Calculated properties

[r²SCAN] ZrTiN [Pmmn], P(N), substituted fraction x = 1/8: DOS within ~0.4 eV of EF = 0.636 states/eV per atom